Calculated properties

Task: estimate the r2SCAN+U, scaled to measurement result for Ba4MgTa10O30 (Imm2).
Answer: Mn²⁺ emission energy (r2SCAN+U) 2.01 eV